DFT results

Calculations on tetragonal Zn2TeSe (space group P-4m2) with HSE06@PBE yield a calculated maximum gap around the Fermi energy of 1.684 eV and a calculated gap between the highest occupied and lowest unoccupied levels of 1.684 eV. Experiment gives ZnSe0.5Te0.5 (alloy, F-43m) a band gap of 2.12 eV. Calculations on hexagonal RbPb2PBr2 (space group P-6m2) with HSE yield a calculated maximum gap around the Fermi energy of 0.690 eV and a calculated gap between the highest occupied and lowest unoccupied levels of 0.690 eV.